DFT-HSE06 predicts that an Al atom (bonded to 4 O at 1.70 to 1.85 Å; 4.4 Å from the defect's centre; 1.2 Å into the amorphous Al2O3 from the interface) at interstitial H (charge +1; 0.4 Å into the amorphous Al2O3 from the interface) in a stack of amorphous Al2O3 on amorphous SiO2 (remark: one small model of the interface) has a ground-state intrinsic atomic orbital charge q_IAO of Al of 1.38 e.
DFT-HSE06 gives an Al atom (bonded to 4 O at 1.77 to 1.86 Å; 0.9 Å into the amorphous Al2O3 from the interface) in a stack of amorphous HfO2 on amorphous Al2O3 (remark: one small model of the interface) a ground-state intrinsic atomic orbital charge q_IAO of Al of 1.29 e.